Compound & Space group & Functional & Shear modulus [GPa] & Young's modulus [GPa] \\
\hline
Ru2NbO6 & Pmmn & r2SCAN & 93 & 246 \\
Mg2Ru3Al2 & I4/mmm & r2SCAN & 73 & 179 \\
Lu8Hf6O23 & P1 & r2SCAN & 79 & 205 \\
Ga$_{2}$Al$_{7}$ & #123 & r2SCAN & 29 & 79 \\
Rb$_{2}$Ba$_{22}$Si$_{8}$O$_{39}$ & #10 & r2SCAN & 37 & 96 \\
Ba3PtSe & P3m1 & r2SCAN+rVV10 & 8 & 21 \\
SbB$_{3}$O$_{6}$ & #205 & r2SCAN & 4 & 11 \\
CuAl$_{2}$PN$_{4}$ & #121 & r2SCAN+rVV10 & 119 & 303 \\